Relaxed structures from a DFT study of SiH3Cl adsorbed on Si-terminated TaSi2(10-12) precovered with 7.9 CH3O per nm²

They can include metastable forms and reference structures, such as a clean host or a free molecule. Learned potentials proposed many of the starting structures, and made any amorphous part.

A slab (C12ClH39O12Si61Ta27), relaxed in rev-vdW-DF2 with the first 45 atoms held:
152
Lattice="14.3049 0 0 -4.6427 10.6756 0 0 0 27.5" pbc="T T F"
Si 10.787 1.638 6
Si 6.519 2.264 6.038
Si -0.298 5.197 6
Si 9.74 5.822 6.038
Si 2.923 8.755 6
Si -1.344 9.381 6.038
Si 13.721 0.529 6.488
Si 2.636 4.087 6.488
Si 5.857 7.646 6.488
Ta 8.317 0.564 6.88
Si 4.068 1.101 6.86
Ta 11.538 4.123 6.88
Si 7.289 4.66 6.86
Ta 0.454 7.681 6.88
Si 10.509 8.218 6.86
Ta 0.257 3.004 7.31
Ta 3.478 6.563 7.31
Ta 6.698 10.121 7.31
Ta 1.67 0.107 7.74
Ta 4.891 3.665 7.74
Ta 8.112 7.224 7.74
Si 9.069 3.049 7.759
Si -2.015 6.607 7.759
Si 1.205 10.166 7.759
Si 12.182 1.921 8.132
Si 1.098 5.48 8.132
Si 4.319 9.038 8.132
Si 6.761 2.045 8.581
Si 2.493 2.671 8.62
Si 9.981 5.604 8.581
Si 5.714 6.229 8.62
Si -1.103 9.162 8.581
Si 8.935 9.788 8.62
Si 9.695 0.936 9.069
Si -1.389 4.494 9.069
Si 1.831 8.053 9.069
Si 0.042 1.508 9.442
Si 3.263 5.067 9.442
Si 6.483 8.625 9.442
Ta 4.291 0.971 9.461
Ta 7.512 4.53 9.461
Ta 10.733 8.088 9.461
Ta 10.536 3.411 9.891
Ta -0.548 6.97 9.891
Ta 2.672 10.528 9.891
Ta 11.954 0.533 10.334
Si 5.061 3.459 10.347
Ta 0.855 4.054 10.267
Si 8.23 7.032 10.308
Ta 4.09 7.644 10.265
Si -2.809 10.585 10.311
Si 8.142 2.291 10.69
Si 11.41 5.86 10.678
Si 0.32 9.424 10.714
Si 12.791 3.132 11.134
Si 2.725 2.46 11.195
Si 1.683 6.637 11.216
Si 4.918 10.182 11.215
Si 5.918 6.029 11.259
Si 9.08 9.648 11.379
Si 8.886 4.95 11.728
Si -2.123 8.47 11.714
Si 5.681 1.357 11.803
Ta 0.354 1.467 11.95
Si 10.252 1.874 12.044
Ta 3.451 4.98 12.023
Ta 6.698 8.493 11.998
Si -0.697 5.471 12.102
Si 2.477 8.991 12.155
Ta 9.792 7.364 12.284
Ta 3.348 0.237 12.361
Ta 6.498 3.844 12.543
Si 1.124 3.974 12.845
Ta 11.189 4.356 12.828
Ta 7.97 0.842 12.876
Si 4.29 7.503 12.856
Ta 0.102 7.912 12.873
Si 12.352 1.568 13.02
Si 4.147 2.811 13.153
Si -3.614 9.93 13.245
Si 7.49 6.381 13.32
Si 8.8 3.214 13.439
Si -2.324 6.711 13.464
Si 0.938 10.257 13.712
O 6.596 9.704 13.873
Si -0.894 3.476 14.04
H 5.952 4.824 14.017
Si 4.81 9.65 13.974
O 3.509 1.615 14.199
Si 2.795 5.694 14.454
O 1.517 6.938 14.543
O 9.879 3.893 14.625
O -1.379 7.482 14.705
H 8.403 9.206 14.721
O -3.872 10.078 14.91
Si 6.436 3.372 15.029
O 7.503 6.32 15.011
C 7.389 9.443 15.052
H 1.758 2.015 15.239
O 4.081 6.364 15.304
O 0.449 10.396 15.312
Cl 7.612 1.401 15.448
C 2.78 1.663 15.431
H 9.564 6.403 15.366
O 2.211 4.522 15.518
H 2.503 8.424 15.649
H 6.961 8.599 15.604
O 4.611 9.195 15.583
H 10.648 2.258 15.673
O -0.643 3.275 15.683
C 1.651 7.734 15.747
H 7.412 10.35 15.675
H 2.769 0.648 15.836
H 5.2 3.017 15.818
H 10.628 8.19 15.778
H -0.317 1.212 15.869
C 10.308 3.29 15.858
H -0.474 6.019 15.899
C 8.597 6.431 15.899
H 0.729 8.295 15.882
C -1.261 6.781 15.959
C -3.512 9.254 16
H 3.291 2.346 16.12
H 7.209 4.116 16.071
H 11.147 3.888 16.241
H -2.218 6.285 16.194
H -2.448 9.388 16.261
C -0.669 2.078 16.452
H 8.529 7.372 16.473
H 9.918 0.229 16.621
H 9.471 3.282 16.569
H 8.567 5.586 16.608
C 4.602 6.261 16.613
H 5.641 6.62 16.585
H 1.811 7.087 16.621
C 0.69 10.609 16.68
H 12.612 1.876 16.816
H -1.027 7.507 16.751
C 4.888 9.885 16.788
H 5.318 1.006 16.93
C 1.838 4.566 16.884
H -4.132 9.54 16.868
H 0.77 4.811 16.991
H 4.608 5.215 16.965
H 1.657 10.192 17.004
H -0.116 10.108 17.25
H -0.015 2.214 17.328
H 1.993 3.564 17.32
H 4.029 6.882 17.328
H 5.633 9.319 17.376
H 3.964 9.969 17.385
H 2.434 5.281 17.47

A slab (C12ClH39O12Si61Ta27), relaxed in rev-vdW-DF2 with the first 45 atoms held:
152
Lattice="14.3049 0 0 -4.6427 10.6756 0 0 0 27.5" pbc="T T F"
Si 10.787 1.638 6
Si 6.519 2.264 6.038
Si -0.298 5.197 6
Si 9.74 5.822 6.038
Si 2.923 8.755 6
Si -1.344 9.381 6.038
Si 13.721 0.529 6.488
Si 2.636 4.087 6.488
Si 5.857 7.646 6.488
Ta 8.317 0.564 6.88
Si 4.068 1.101 6.86
Ta 11.538 4.123 6.88
Si 7.289 4.66 6.86
Ta 0.454 7.681 6.88
Si 10.509 8.218 6.86
Ta 0.257 3.004 7.31
Ta 3.478 6.563 7.31
Ta 6.698 10.121 7.31
Ta 1.67 0.107 7.74
Ta 4.891 3.665 7.74
Ta 8.112 7.224 7.74
Si 9.069 3.049 7.759
Si -2.015 6.607 7.759
Si 1.205 10.166 7.759
Si 12.182 1.921 8.132
Si 1.098 5.48 8.132
Si 4.319 9.038 8.132
Si 6.761 2.045 8.581
Si 2.493 2.671 8.62
Si 9.981 5.604 8.581
Si 5.714 6.229 8.62
Si -1.103 9.162 8.581
Si 8.935 9.788 8.62
Si 9.695 0.936 9.069
Si -1.389 4.494 9.069
Si 1.831 8.053 9.069
Si 0.042 1.508 9.442
Si 3.263 5.067 9.442
Si 6.483 8.625 9.442
Ta 4.291 0.971 9.461
Ta 7.512 4.53 9.461
Ta 10.733 8.088 9.461
Ta 10.536 3.411 9.891
Ta -0.548 6.97 9.891
Ta 2.672 10.528 9.891
Ta 0.854 4.058 10.236
Ta 11.96 0.513 10.316
Si 5.061 3.457 10.349
Si 8.235 7.028 10.338
Ta 4.096 7.66 10.27
Si -2.811 10.565 10.311
Si 8.168 2.284 10.692
Si 11.397 5.88 10.663
Si 0.311 9.435 10.712
Si 12.785 3.108 11.144
Si 2.695 2.451 11.207
Si 5.934 6.044 11.247
Si 1.691 6.632 11.209
Si 9.149 9.579 11.222
Si 4.904 10.216 11.219
Si 8.865 4.97 11.719
Si -2.124 8.463 11.73
Si 5.68 1.358 11.803
Ta 0.302 1.454 11.975
Ta 3.437 4.962 12.025
Ta 6.702 8.549 12.005
Si 10.324 1.88 12.139
Si -0.671 5.435 12.097
Si 2.49 8.99 12.139
Ta 3.347 0.227 12.371
Ta 9.806 7.367 12.351
Ta 6.483 3.861 12.544
Si 1.067 3.926 12.826
Ta 11.142 4.396 12.78
Si 4.299 7.373 12.826
Si 12.321 0.809 12.912
Ta 7.949 0.86 12.882
Ta 0.127 7.91 12.862
Si 4.145 2.806 13.147
Si -3.617 9.929 13.098
Si 7.47 6.444 13.346
Si 8.793 3.245 13.428
Si -2.231 6.652 13.425
O 7.223 10.001 13.715
Si 0.924 10.256 13.716
Si -1.108 3.093 13.8
Si 4.479 9.445 13.864
H 5.931 4.838 14.02
O 3.522 1.603 14.2
Si 2.718 5.614 14.449
O 10.167 8.923 14.404
O 1.503 6.926 14.515
O 9.849 3.945 14.62
O -1.352 7.395 14.719
Si 6.419 3.406 15.024
O 7.389 6.457 15.042
C 7.425 9.804 15.131
H 1.748 1.995 15.191
H 8.49 9.884 15.349
O 0.423 10.377 15.321
C 2.761 1.633 15.408
O 3.982 6.219 15.364
H 9.451 6.403 15.405
H 7.054 8.807 15.386
Cl 7.601 1.428 15.453
O -0.871 2.997 15.476
O 2.015 4.458 15.467
O 4.687 9.007 15.471
H 2.471 8.423 15.609
H -2.466 9.272 15.619
H -0.17 1.05 15.738
H 10.593 2.304 15.682
C 1.63 7.724 15.714
C -3.525 8.988 15.703
H 6.866 10.575 15.678
H 2.739 0.61 15.8
H 5.186 3.038 15.815
H -0.411 5.844 15.764
C 10.278 3.347 15.854
C 8.487 6.522 15.931
C -1.195 6.598 15.912
H 0.704 8.278 15.853
H 3.252 2.3 16.128
H 7.185 4.157 16.066
H -2.143 6.082 16.134
H 11.139 3.922 16.22
H 10.713 8.003 16.18
C -0.62 1.882 16.304
H -4.06 9.722 16.33
H 8.485 7.489 16.464
H 9.559 0.09 16.603
H 9.447 3.369 16.573
H 1.806 7.086 16.591
H 8.396 5.712 16.676
C 4.465 6.071 16.681
H 5.522 6.377 16.68
H -0.937 7.262 16.749
C 4.73 9.685 16.709
C 0.666 10.615 16.685
H 12.746 1.524 16.765
C 1.662 4.469 16.837
H 5.296 1.016 16.918
H 0.565 4.451 16.941
H 4.404 5.024 17.025
H 1.633 10.203 17.017
H 0.071 2.171 17.113
H 3.773 9.556 17.244
H 2.066 3.563 17.325
H 5.53 9.239 17.325
H -0.14 10.123 17.264
H 2.057 5.337 17.386
H 3.911 6.714 17.392

A slab (C12ClH39O12Si61Ta27), relaxed in rev-vdW-DF2 with the first 45 atoms held:
152
Lattice="14.3049 0 0 -4.6427 10.6756 0 0 0 27.5" pbc="T T F"
Si 10.787 1.638 6
Si 6.519 2.264 6.038
Si -0.298 5.197 6
Si 9.74 5.822 6.038
Si 2.923 8.755 6
Si -1.344 9.381 6.038
Si 13.721 0.529 6.488
Si 2.636 4.087 6.488
Si 5.857 7.646 6.488
Ta 8.317 0.564 6.88
Si 4.068 1.101 6.86
Ta 11.538 4.123 6.88
Si 7.289 4.66 6.86
Ta 0.454 7.681 6.88
Si 10.509 8.218 6.86
Ta 0.257 3.004 7.31
Ta 3.478 6.563 7.31
Ta 6.698 10.121 7.31
Ta 1.67 0.107 7.74
Ta 4.891 3.665 7.74
Ta 8.112 7.224 7.74
Si 9.069 3.049 7.759
Si -2.015 6.607 7.759
Si 1.205 10.166 7.759
Si 12.182 1.921 8.132
Si 1.098 5.48 8.132
Si 4.319 9.038 8.132
Si 6.761 2.045 8.581
Si 2.493 2.671 8.62
Si 9.981 5.604 8.581
Si 5.714 6.229 8.62
Si -1.103 9.162 8.581
Si 8.935 9.788 8.62
Si 9.695 0.936 9.069
Si -1.389 4.494 9.069
Si 1.831 8.053 9.069
Si 0.042 1.508 9.442
Si 3.263 5.067 9.442
Si 6.483 8.625 9.442
Ta 4.291 0.971 9.461
Ta 7.512 4.53 9.461
Ta 10.733 8.088 9.461
Ta 10.536 3.411 9.891
Ta -0.548 6.97 9.891
Ta 2.672 10.528 9.891
Si 5.026 3.46 10.323
Ta 0.851 4.047 10.285
Si 8.304 7.04 10.344
Ta 4.069 7.603 10.269
Si -2.843 10.562 10.316
Ta 11.949 0.56 10.357
Si 8.113 2.312 10.682
Si 11.369 5.867 10.733
Si 0.317 9.437 10.682
Si 9.199 9.584 11.122
Si 4.902 10.092 11.088
Si 12.781 3.095 11.194
Si 5.936 6.013 11.197
Si 1.685 6.676 11.239
Si 2.685 2.463 11.27
Si 5.696 1.398 11.672
Si -2.189 8.48 11.707
Si 8.879 4.973 11.772
Ta 0.251 1.333 12.031
Si 10.225 2.022 11.976
Ta 3.478 4.99 12.002
Ta 6.754 8.489 12.01
Si -0.789 5.514 12.103
Si 2.524 9.021 12.137
Ta 3.367 0.22 12.305
Ta 6.504 3.824 12.403
Ta 9.791 7.428 12.546
Si 1.144 4.288 12.826
Ta 7.957 0.828 12.906
Ta 11.124 4.337 12.902
Si 4.512 7.565 12.904
Ta 0.087 8.014 12.858
Si 5.874 10.596 13.216
Si 12.193 1.763 13.299
Si 4.176 2.739 13.334
Si 7.37 6.379 13.335
Si 8.723 3.136 13.511
Si -3.479 9.877 13.522
Si 0.922 10.464 13.481
O 0.681 2.819 13.647
Si 8.445 9.743 13.586
Si -2.31 6.825 13.704
H 4.4 10.543 14.148
O 6.431 5.217 14.23
Si 2.804 5.979 14.28
O 8.735 6.604 14.405
O 1.539 7.208 14.433
O 9.734 3.911 14.672
O 11.959 5.375 14.741
O 4.208 7.157 14.679
O -1.197 7.726 14.675
C 0.877 2.484 15.03
O 3.999 2.832 15.019
H 1.604 1.67 15.077
O -2.909 10.077 15.12
H -0.303 5.216 15.208
H 2.584 8.801 15.275
O 8.295 9.661 15.268
H -0.089 2.135 15.431
Si 7.283 0.915 15.483
H -1.329 3.781 15.549
H 5.943 7.917 15.506
C 1.771 8.113 15.534
H 3.823 0.829 15.609
H 1.238 3.364 15.577
C 6.539 4.827 15.602
C -1.286 4.876 15.572
O 2.476 5.277 15.749
H 0.877 8.711 15.7
H 10.695 2.46 15.839
H 5.749 4.09 15.786
H 7.514 4.363 15.801
C 8.98 6.803 15.796
C 4.884 7.81 15.789
H 6.403 10.355 15.844
H 9.933 7.342 15.888
C 3.89 1.845 16.033
H 6.818 2.226 16.028
C 10.103 3.379 15.96
H 4.459 8.801 15.988
H 6.259 0.006 16.114
C -1.254 7.934 16.092
C 7.457 10.35 16.168
H 12.414 0.729 16.29
H 6.414 5.703 16.254
H 9.059 5.834 16.306
H 8.19 7.417 16.252
H -1.058 8.993 16.301
H 2.018 7.552 16.449
C -3.455 10.149 16.422
H 0.473 0.305 16.523
H 9.197 3.146 16.535
H 10.689 4.144 16.482
H -2.258 7.676 16.457
H 2.99 2.042 16.639
H -1.438 5.23 16.605
H -0.511 7.301 16.596
H 4.77 1.897 16.694
H 4.783 7.175 16.676
H -3.982 9.225 16.708
H 4.144 4.657 16.842
Cl 8.786 0.468 17.04
C 3.121 5.03 16.979
H -2.626 10.32 17.13
H 7.513 9.853 17.153
H 2.548 4.262 17.523
H 3.141 5.941 17.605

A slab (C12ClH39O12Si61Ta27), relaxed in rev-vdW-DF2 with the first 45 atoms held:
152
Lattice="14.3049 0 0 -4.6427 10.6756 0 0 0 27.5" pbc="T T F"
Si 10.787 1.638 6
Si 6.519 2.264 6.038
Si -0.298 5.197 6
Si 9.74 5.822 6.038
Si 2.923 8.755 6
Si -1.344 9.381 6.038
Si 13.721 0.529 6.488
Si 2.636 4.087 6.488
Si 5.857 7.646 6.488
Ta 8.317 0.564 6.88
Si 4.068 1.101 6.86
Ta 11.538 4.123 6.88
Si 7.289 4.66 6.86
Ta 0.454 7.681 6.88
Si 10.509 8.218 6.86
Ta 0.257 3.004 7.31
Ta 3.478 6.563 7.31
Ta 6.698 10.121 7.31
Ta 1.67 0.107 7.74
Ta 4.891 3.665 7.74
Ta 8.112 7.224 7.74
Si 9.069 3.049 7.759
Si -2.015 6.607 7.759
Si 1.205 10.166 7.759
Si 12.182 1.921 8.132
Si 1.098 5.48 8.132
Si 4.319 9.038 8.132
Si 6.761 2.045 8.581
Si 2.493 2.671 8.62
Si 9.981 5.604 8.581
Si 5.714 6.229 8.62
Si -1.103 9.162 8.581
Si 8.935 9.788 8.62
Si 9.695 0.936 9.069
Si -1.389 4.494 9.069
Si 1.831 8.053 9.069
Si 0.042 1.508 9.442
Si 3.263 5.067 9.442
Si 6.483 8.625 9.442
Ta 4.291 0.971 9.461
Ta 7.512 4.53 9.461
Ta 10.733 8.088 9.461
Ta 10.536 3.411 9.891
Ta -0.548 6.97 9.891
Ta 2.672 10.528 9.891
Ta 0.853 4.057 10.239
Ta 11.955 0.519 10.321
Si 5.062 3.456 10.348
Si 8.224 7.026 10.312
Ta 4.091 7.657 10.27
Si -2.807 10.581 10.308
Si 8.175 2.283 10.693
Si 11.409 5.875 10.661
Si 0.313 9.432 10.713
Si 2.698 2.457 11.203
Si 12.784 3.105 11.158
Si 5.925 6.038 11.248
Si 1.676 6.627 11.224
Si 9.133 9.606 11.25
Si 4.909 10.209 11.212
Si 8.867 4.958 11.715
Si -2.116 8.47 11.714
Si 5.679 1.358 11.809
Ta 0.316 1.442 11.967
Ta 3.439 4.968 12.023
Ta 6.711 8.537 11.999
Si -0.707 5.46 12.132
Si 2.485 8.994 12.146
Si 10.349 1.878 12.15
Ta 9.795 7.366 12.288
Ta 3.338 0.237 12.354
Ta 6.486 3.85 12.54
Si 1.058 3.934 12.823
Ta 11.146 4.413 12.787
Si 4.3 7.377 12.83
Si 12.349 0.777 12.949
Ta 7.962 0.855 12.874
Ta 0.115 7.918 12.878
Si 4.14 2.804 13.149
Si 7.48 6.402 13.322
Si -3.62 9.893 13.252
Si 8.802 3.238 13.423
Si -2.323 6.729 13.469
O 7.179 9.956 13.734
Si 0.917 10.272 13.713
Si -1.108 3.083 13.808
Si 4.534 9.46 13.845
H 5.929 4.809 14.025
O 3.491 1.62 14.199
Si 2.715 5.636 14.444
O 1.503 6.95 14.518
O 9.847 3.952 14.616
O -1.359 7.481 14.711
H 8.652 8.936 14.77
O -3.642 10.081 14.933
Si 6.44 3.376 15.021
O 7.437 6.341 15.015
C 7.702 9.44 14.978
H 1.77 1.99 15.293
O 0.46 10.437 15.321
Cl 7.651 1.411 15.438
O 3.985 6.25 15.35
H 9.489 6.452 15.419
H 6.979 8.712 15.357
C 2.808 1.677 15.458
O -0.848 3.012 15.476
O 2.018 4.482 15.46
O 4.789 9.079 15.464
H 2.52 8.41 15.628
H 10.646 2.332 15.666
H -0.514 5.858 15.734
C 1.647 7.745 15.717
H 10.656 8.157 15.746
H 7.849 10.267 15.684
H 5.216 2.987 15.809
C 10.295 3.36 15.847
H 0.741 8.335 15.839
H 2.845 0.674 15.891
H -0.188 1.066 15.874
C 8.509 6.448 15.93
C -1.217 6.684 15.907
C -3.466 9.206 16.024
H 3.323 2.396 16.106
H 7.202 4.118 16.072
H 11.135 3.963 16.218
H -2.198 6.264 16.184
H 10.055 0.229 16.298
C -0.719 1.906 16.351
H -2.434 9.285 16.409
H 8.409 7.371 16.529
H 9.464 3.348 16.567
H 8.482 5.585 16.617
H 1.781 7.1 16.596
C 5.032 9.911 16.586
H 12.589 1.564 16.69
C 4.473 6.103 16.666
H 5.538 6.381 16.658
H -0.86 7.328 16.722
C 0.732 10.616 16.688
C 1.633 4.491 16.822
H 10.137 9.491 16.829
H 0.537 4.56 16.905
H 5.372 1.008 16.96
H 4.387 5.06 17.02
H 1.705 10.189 16.983
H -0.153 2.224 17.242
H 5.778 9.416 17.231
H 4.106 10.052 17.167
H 1.947 3.541 17.289
H -0.063 10.108 17.265
H 2.09 5.31 17.398
H 3.938 6.768 17.371

A slab (C12ClH39O12Si61Ta27), relaxed in rev-vdW-DF2 with the first 45 atoms held:
152
Lattice="14.3049 0 0 -4.6427 10.6756 0 0 0 27.5" pbc="T T F"
Si 10.787 1.638 6
Si 6.519 2.264 6.038
Si -0.298 5.197 6
Si 9.74 5.822 6.038
Si 2.923 8.755 6
Si -1.344 9.381 6.038
Si 13.721 0.529 6.488
Si 2.636 4.087 6.488
Si 5.857 7.646 6.488
Ta 8.317 0.564 6.88
Si 4.068 1.101 6.86
Ta 11.538 4.123 6.88
Si 7.289 4.66 6.86
Ta 0.454 7.681 6.88
Si 10.509 8.218 6.86
Ta 0.257 3.004 7.31
Ta 3.478 6.563 7.31
Ta 6.698 10.121 7.31
Ta 1.67 0.107 7.74
Ta 4.891 3.665 7.74
Ta 8.112 7.224 7.74
Si 9.069 3.049 7.759
Si -2.015 6.607 7.759
Si 1.205 10.166 7.759
Si 12.182 1.921 8.132
Si 1.098 5.48 8.132
Si 4.319 9.038 8.132
Si 6.761 2.045 8.581
Si 2.493 2.671 8.62
Si 9.981 5.604 8.581
Si 5.714 6.229 8.62
Si -1.103 9.162 8.581
Si 8.935 9.788 8.62
Si 9.695 0.936 9.069
Si -1.389 4.494 9.069
Si 1.831 8.053 9.069
Si 0.042 1.508 9.442
Si 3.263 5.067 9.442
Si 6.483 8.625 9.442
Ta 4.291 0.971 9.461
Ta 7.512 4.53 9.461
Ta 10.733 8.088 9.461
Ta 10.536 3.411 9.891
Ta -0.548 6.97 9.891
Ta 2.672 10.528 9.891
Ta 0.853 4.057 10.239
Ta 11.955 0.519 10.321
Si 5.062 3.456 10.348
Si 8.224 7.026 10.313
Ta 4.091 7.657 10.27
Si -2.808 10.581 10.308
Si 8.175 2.283 10.694
Si 11.409 5.875 10.662
Si 0.313 9.433 10.713
Si 2.697 2.457 11.202
Si 12.784 3.104 11.158
Si 5.926 6.037 11.249
Si 1.676 6.627 11.223
Si 9.133 9.605 11.25
Si 4.909 10.209 11.211
Si 8.866 4.958 11.716
Si -2.116 8.47 11.715
Si 5.68 1.358 11.809
Ta 0.316 1.441 11.967
Ta 3.438 4.967 12.023
Ta 6.712 8.537 11.999
Si 10.349 1.878 12.149
Si -0.707 5.461 12.131
Si 2.485 8.995 12.145
Ta 9.795 7.365 12.289
Ta 3.337 0.238 12.353
Ta 6.486 3.849 12.541
Si 1.056 3.934 12.823
Ta 11.146 4.413 12.788
Si 4.298 7.377 12.83
Si 12.348 0.776 12.948
Ta 7.963 0.854 12.875
Ta 0.115 7.918 12.877
Si 4.139 2.804 13.148
Si 7.48 6.402 13.323
Si -3.62 9.892 13.251
Si 8.803 3.237 13.424
Si -2.322 6.728 13.471
O 7.177 9.956 13.734
Si 0.915 10.274 13.713
Si -1.11 3.08 13.807
Si 4.536 9.459 13.845
H 5.93 4.807 14.027
O 3.488 1.622 14.199
Si 2.712 5.637 14.443
O 1.507 6.955 14.515
O 9.848 3.95 14.617
O -1.354 7.48 14.71
H 8.655 8.946 14.775
O -3.635 10.076 14.933
Si 6.442 3.373 15.021
O 7.435 6.339 15.016
C 7.7 9.441 14.979
H 1.766 1.994 15.291
O 0.457 10.445 15.319
Cl 7.653 1.408 15.438
O 3.981 6.242 15.356
H 9.486 6.445 15.426
H 6.981 8.708 15.354
C 2.804 1.681 15.457
O -0.853 3.004 15.476
O 2.006 4.485 15.455
O 4.794 9.072 15.461
H 2.524 8.439 15.595
H 10.649 2.33 15.666
H -0.494 5.866 15.733
C 1.661 7.764 15.704
H 10.661 8.15 15.743
H 7.836 10.268 15.687
H 5.218 2.983 15.808
C 10.297 3.358 15.848
H 0.749 8.344 15.835
H 2.84 0.678 15.892
H -0.196 1.054 15.855
C 8.504 6.447 15.934
C -1.202 6.687 15.907
C -3.462 9.199 16.023
H 3.318 2.401 16.104
H 7.204 4.115 16.072
H 11.136 3.961 16.218
H -2.179 6.261 16.188
H 10.044 0.219 16.315
C -0.711 1.895 16.345
H -2.431 9.277 16.41
H 8.405 7.373 16.528
H 9.467 3.344 16.567
H 8.472 5.588 16.625
H 1.817 7.131 16.589
C 5.025 9.896 16.592
H 12.603 1.559 16.705
C 4.462 6.068 16.672
H 5.531 6.327 16.671
H -0.846 7.335 16.719
C 0.726 10.62 16.686
C 1.618 4.497 16.817
H 10.14 9.483 16.827
H 0.519 4.502 16.893
H 5.367 1.012 16.961
H 4.356 5.022 17.011
H 1.697 10.191 16.983
H -0.123 2.207 17.225
H 5.77 9.399 17.236
H 4.094 10.026 17.168
H 1.986 3.576 17.304
H -0.071 10.112 17.261
H 2.021 5.353 17.378
H 3.936 6.732 17.384

A slab (C12ClH39O12Si61Ta27), relaxed in rev-vdW-DF2 with the first 45 atoms held:
152
Lattice="14.3049 0 0 -4.6427 10.6756 0 0 0 27.5" pbc="T T F"
Si 10.787 1.638 6
Si 6.519 2.264 6.038
Si -0.298 5.197 6
Si 9.74 5.822 6.038
Si 2.923 8.755 6
Si -1.344 9.381 6.038
Si 13.721 0.529 6.488
Si 2.636 4.087 6.488
Si 5.857 7.646 6.488
Ta 8.317 0.564 6.88
Si 4.068 1.101 6.86
Ta 11.538 4.123 6.88
Si 7.289 4.66 6.86
Ta 0.454 7.681 6.88
Si 10.509 8.218 6.86
Ta 0.257 3.004 7.31
Ta 3.478 6.563 7.31
Ta 6.698 10.121 7.31
Ta 1.67 0.107 7.74
Ta 4.891 3.665 7.74
Ta 8.112 7.224 7.74
Si 9.069 3.049 7.759
Si -2.015 6.607 7.759
Si 1.205 10.166 7.759
Si 12.182 1.921 8.132
Si 1.098 5.48 8.132
Si 4.319 9.038 8.132
Si 6.761 2.045 8.581
Si 2.493 2.671 8.62
Si 9.981 5.604 8.581
Si 5.714 6.229 8.62
Si -1.103 9.162 8.581
Si 8.935 9.788 8.62
Si 9.695 0.936 9.069
Si -1.389 4.494 9.069
Si 1.831 8.053 9.069
Si 0.042 1.508 9.442
Si 3.263 5.067 9.442
Si 6.483 8.625 9.442
Ta 4.291 0.971 9.461
Ta 7.512 4.53 9.461
Ta 10.733 8.088 9.461
Ta 10.536 3.411 9.891
Ta -0.548 6.97 9.891
Ta 2.672 10.528 9.891
Si 5.041 3.419 10.313
Ta 0.866 4.056 10.31
Ta 4.077 7.632 10.274
Si -2.826 10.571 10.326
Ta 11.94 0.575 10.376
Si 8.301 7.02 10.363
Si 8.113 2.313 10.691
Si 11.37 5.865 10.716
Si 0.312 9.458 10.71
Si 1.702 6.637 11.145
Si 9.126 9.544 11.131
Si 2.714 2.443 11.24
Si 12.787 3.122 11.173
Si 5.935 6.021 11.223
Si 4.954 10.199 11.156
Si -2.166 8.471 11.663
Si 5.652 1.351 11.762
Si 8.882 4.932 11.777
Ta 0.276 1.357 11.977
Ta 3.529 4.973 11.983
Ta 6.718 8.502 12.042
Si 10.161 1.964 12.083
Si -0.805 5.484 12.095
Si 2.501 9.03 12.217
Ta 3.315 0.229 12.447
Ta 6.516 3.818 12.415
Ta 9.846 7.375 12.525
Ta 7.931 0.808 12.802
Ta 0.094 7.961 12.808
Si 1.213 4.254 12.854
Ta 11.14 4.386 12.898
Si 4.295 7.424 12.859
Si 12.225 1.812 13.139
Si 4.177 2.693 13.227
Si -3.762 9.804 13.218
Si 7.402 6.409 13.354
O 0.734 2.804 13.703
Si -2.219 6.826 13.737
Si 4.983 9.71 13.723
Si 8.063 10.18 13.668
Si 0.922 10.32 13.716
Si 8.596 3.032 13.769
Si 2.092 6.529 13.785
O 6.409 5.255 14.236
O 8.809 6.551 14.415
O -2.584 10.378 14.384
O 9.837 3.817 14.66
O -1.065 7.725 14.686
O -2.293 5.356 14.753
O 7.968 1.861 14.931
H 2.118 2.09 15.082
C 1.089 2.48 15.055
H -0.266 5.024 15.145
H 0.384 1.714 15.407
H -1.365 3.634 15.407
H 3.437 4.474 15.391
O 2.226 6.184 15.444
O 5.104 9.435 15.394
O 8.215 10.118 15.368
O 0.99 10.531 15.407
C -1.256 4.722 15.518
H 6.532 7.929 15.546
C 6.468 4.843 15.598
H 1.016 3.376 15.686
H 5.723 4.046 15.738
C 9.016 7.069 15.737
H 7.461 4.441 15.85
H 4.839 7.427 15.84
H 8.717 8.125 15.801
C -2.529 10.073 15.777
H 4.217 1.324 15.891
H 12.171 1.337 15.904
H 10.096 6.991 15.945
H 5.916 1.823 16.042
C -0.59 7.662 16.047
C 5.57 8.242 15.985
H -2.971 9.083 15.963
H 9.537 1.122 16.12
C 8.446 1.25 16.138
C 10.065 3.87 16.078
C 3.044 5.227 16.098
H -1.488 10.086 16.111
H 7.981 0.263 16.219
C 5.225 0.978 16.178
H 0.153 6.865 16.155
H 1.538 0.148 16.343
H 10.468 4.854 16.33
H 6.238 5.69 16.262
H -0.102 8.62 16.263
C 12.412 0.354 16.352
H 10.782 3.087 16.367
H 8.46 6.469 16.473
H 9.123 3.71 16.614
H -1.355 5.008 16.579
H 3.892 5.726 16.595
H -1.439 7.502 16.729
H 2.539 8.668 16.669
H 2.45 4.716 16.876
H 6.865 10.645 16.853
H 8.147 1.869 17.001
H 13.207 0.496 17.106
H 5.718 8.414 17.067
H 5.214 0.676 17.239
Si 2.763 8.62 18.13
H 3.383 7.34 18.568
H 3.59 9.764 18.606
Cl 0.918 8.759 19.088
